Computed values

[r2SCAN+rVV10] short-circuited Ru/wz-AlN/Ru heterostructure with all layers (0001)-oriented, 8 cation planes thick, hcp Ru strained to fit the film, abrupt single-domain model, with 1/3 H added for each outermost cation at its top interface, polarized toward the top interface, at the interface that the polarization points toward (remark: not checked against measurements): maximum protrusion of film nitrogen beyond the film's outermost cations = -0.62 Å